At the HSE06 level, AlAmO3 in I4/mcm shows a theoretical bandgap energy of 2.47 eV. At the r²SCAN level, AsMnPd5 in P4/mmm shows a stiffness matrix element C11 of 223 GPa, a stiffness matrix element C12 of 136 GPa, a stiffness matrix element C13 of 124 GPa, a stiffness matrix element C33 of 225 GPa, a stiffness matrix element C44 of 69.3 GPa and a stiffness matrix element C66 of 82.1 GPa. At the r2SCAN+rVV10 level, C2H3KN10O3 in P21/c shows an effective mass of electrons of 19.00 m₀. At the r²SCAN level, SrCuPu2N4 in Cmcm shows an electronic DOS at the Fermi energy of 0.47 per eV per atom. According to r²SCAN, AsCu2S3 in Cc has a PDOS(EF) of copper 3d orbitals per eV per atom of Cu of 0.69, a PDOS(EF) of arsenic 4s orbitals per eV per atom of As of 0.15, a PDOS(EF) of arsenic 4p orbitals per eV per atom of As of 0.21 and a PDOS(EF) of sulfur 3p orbitals per eV per atom of S of 0.73. According to r²SCAN, Cu3Sr3Zn in Cmcm has a stiffness matrix element C11 of 69.7 GPa, a stiffness matrix element C12 of 24.3 GPa, a stiffness matrix element C13 of 33.3 GPa, a stiffness matrix element C22 of 58.2 GPa, a stiffness matrix element C23 of 23.2 GPa and a stiffness matrix element C33 of 53.0 GPa. At the r2SCAN+rVV10 level, Rb2Se4SrU in P2/m shows a formation energy relative to the convex hull of 0.0 meV per atom, an atomization energy per atom of 4.34 eV/atom, a ρ of 5.17 g/cc and an E_form (SOC) of -1.784 eV/atom. At the r²SCAN level, AlAu4Ti in C2/m shows an interband imaginary permittivity ε″ at 0.5 eV of 34, an interband imaginary permittivity ε″ at 0.75 eV of 29, an interband imaginary permittivity ε″ at 1 eV of 27, an interband imaginary permittivity ε″ at 1.25 eV of 28, an interband imaginary permittivity ε″ at 1.5 eV of 30 and an interband imaginary permittivity ε″ at 2 eV of 26. At the r2SCAN+rVV10 level, AgSTe2 in Cm shows a ρλ product along the least favorable axis of 121 ×10⁻¹⁶ Ω m². At the r²SCAN level, TaReSi in P-62m shows a reflectance (λ = 450 nm) of 52 %, a reflectance (λ = 550 nm) of 52 %, a reflectance (λ = 633 nm) of 48 % and a reflectance (λ = 650 nm) of 47 %. According to r²SCAN, Ag2CuGeSe4 in I-4 has an occupation n_4d per Ag atom of 9.8, an Ag 4d-band center vs. EF (occupied states) of -3.56 eV, an occupation n_3d per Cu atom of 9.6, a Cu 3d-band center vs. EF (occupied states) of -2.11 eV, an occupation n_4s per Ge atom of 1.3 and a Ge 4s-band center vs. EF (occupied states) of -9.69 eV. At the r2SCAN+rVV10 level, La6PtS2Se3 in C2/m shows a stiffness matrix element C46 of -10.2 GPa. At the r2SCAN+rVV10 shifted to the HSE06 gap level, AlBr2CuI2 in C2 shows a n (λ = 589 nm, E at 11° to a) of 2.00, a b-axis refractive index at 589 nm of 2.02 and a n (λ = 589 nm, E at 33° to c) of 2.03. According to r²SCAN, Mg2PtRh in P4/mmm has a stiffness matrix element C11 of 228 GPa, a stiffness matrix element C12 of 66.5 GPa, a stiffness matrix element C13 of 113 GPa, a stiffness matrix element C33 of 153 GPa, a stiffness matrix element C44 of 85.9 GPa and a stiffness matrix element C66 of 57.0 GPa. At the r²SCAN level, Mo2NbV in Pmma shows an electronic DOS at the Fermi energy of 0.62 per eV per atom. According to r²SCAN, CLa2O5 in Ama2 has a r2SCAN band gap without spin-orbit coupling of 4.37 eV.